First-principles data

1. β-Si3N4 (P63/m), Hf on Si's site next to a vacancy of N, charge +1, on the N site with 3 Si at 1.73 Å, atom: N with 2 Si at 1.70 to 1.71 Å and 1 Hf at 1.98 Å, 2.0 Å from the defect: r²SCAN ΔSCF (remark: such values missed their lab check) core-level N 1s binding-energy shift (relative to the same site in the perfect crystal) -0.22 eV, core-level N 1s binding-energy shift (relative to the mean over N's sites in the perfect crystal) -0.12 eV, initial-state part of the N 1s shift (relative to the same site in the perfect crystal) 0.04 eV, final-state (screening) part of the N 1s shift (relative to the same site in the perfect crystal) -0.26 eV
2. (101)-oriented α-cristobalite SiO2 with a single-silanol surface concentration of 4.9 × 10¹⁴ cm⁻², N atom (in C8H23HfN4; bonded to 2 C and Hf; one of 2 alike) of the adsorbed product of the step O-Hf(NEtMe)3* + Me2NNH2 → O-Hf(NEtMe)2(NHNMe2)* + HNEtMe (earlier: Hf(NEtMe)4 binds at O-H and loses NEtMe as HNEtMe), coverage = 0.61/nm2: HSE06 ΔSCF on r²SCAN+rVV10 geometries (remark: not checked against measurements; the product may have lower forms) core-level N 1s binding-energy shift (relative to N bonded to 2 C and Hf in gaseous Hf(NEtMe)4) -0.16 eV